Computed values

Compound & System & Method & Remark & Result \\
\hline
amorphous 1:3:6 indium-gallium-zinc oxide & O atom (bonded to 1 In, 1 Ga and 2 Zn; 2.61 Å from the defect) at an O vacancy holding two H (charge +2; as one H on metal and a hydroxyl; the missing O was bonded to 1 Ga and 3 Zn; nearest metals Ga at 1.8 Å, Zn at 2.1 Å, Zn at 2.3 Å, Zn at 2.8 Å and Zn at 3.3 Å) & HSE06 on r2SCAN geometries & such values missed their lab check; a learned potential made the glass; the structure isn't a minimum in HSE06; the sign means little, as η is near 1 & ¹⁷O quadrupolar coupling constant C_Q -2.93 MHz \\
dissociation of adsorbed SiH2OCH3 into adsorbed CH3O and SiH2 on Si-terminated ZrSi2(021) (lattice parameters c < a < b) & - & rev-vdW-DF2 & this method missed its lab check & activation energy (E_a) relative to the adsorbed reactant state 0.69 eV \\